First-principles data

When PtS (space group P42/mmc) is calculated with PET-MAD-S 1.6 (machine-learned potential), the lowest optical phonon at the zone centre (negative if imaginary) is 106.9 cm⁻¹.

We ran PET-MAD-S 1.6 (machine-learned potential) on ZnAl2O4 spinel (space group Fd-3m) (-1% biaxial strain in the (001) plane) and found that its mean lattice thermal conductivity at 300 K is 27.75 W/(m K), its lattice thermal conductivity across the c axis at 300 K is 28.45 W/(m K), its lattice thermal conductivity along the c axis at 300 K is 26.35 W/(m K) and its mean lattice thermal conductivity at 300 K with a single isotope of each element is 28.62 W/(m K). As measured, unstrained ZnAl2O4 (Fd-3m) has a thermal conductivity of 27.3 W/(m K) (ceramic, 97.0% dense, xenon flash).